{"compound": "Rb2Pd3S4", "space_group": "Fmmm", "system": "temperature: 600, bands: hse06, doping: 21", "method": "Boltzmann transport at a constant relaxation time (r²SCAN's bands fitted to HSE06's, with spin-orbit coupling)", "p-type Seebeck coefficient S (CRTA, p = 10²¹ cm⁻³, T = 600 K) [uV/K]": 147, "hole transport effective mass at 600 K and a carrier density of 10²¹ cm⁻³ [m_e]": 3.84, "N_v*K* at 600 K for a hole density of 10²¹ cm⁻³": 0.7, "p-type PF_max (600 K, τ = 10 fs) [μW/(cm K²)]": 16.9, "p-type PF_max (best axis, 600 K, τ = 10 fs) [μW/(cm K²)]": 25.5, "p-type PF_best/PF_worst at 600 K and the optimal doping for the best axis": 5.4}